First-principles data

Bi$_{2}$TlCa$_{3}$ (space group P4/mmm, no. 123) was studied in r2SCAN+rVV10, where its E$_{f}$ equals -0.76 eV atom⁻¹.

Within r²SCAN, AgIn (space group Pnma) is found to have an E$_{f}$ of -0.03 eV atom⁻¹.

V3Mo13 (space group Amm2) was studied in r²SCAN, where its E$_{f}$ equals -0.09 eV atom⁻¹.

Within HSE, corundum-type Ga$_{2}$O$_{3}$ is found to have an E$_{f}$ of -1.93 eV atom⁻¹. Experiment gives Ga2O3 (β, C2/m) a formation enthalpy of -260.3 kcal/mol, or -2.258 eV/atom (298 K).

hexagonal Pd2Ge (space group P-62m) was studied in r²SCAN, where its E$_{f}$ equals -0.52 eV atom⁻¹.

Within HSE, CuPt-ordered Ga$_{0.5}$Al$_{0.5}$As is found to have an E$_{f}$ of -0.53 eV atom⁻¹.

ZnCdMg$_{2}$Se$_{4}$ (space group I$\bar{4}$2m, no. 121) was studied in r2SCAN+rVV10, where its E$_{f}$ equals -1.11 eV atom⁻¹.

Zr$_{7}$N$_{8}$ (space group P$\bar{1}$, no. 2) was studied in r²SCAN, where its E$_{f}$ equals -1.89 eV atom⁻¹.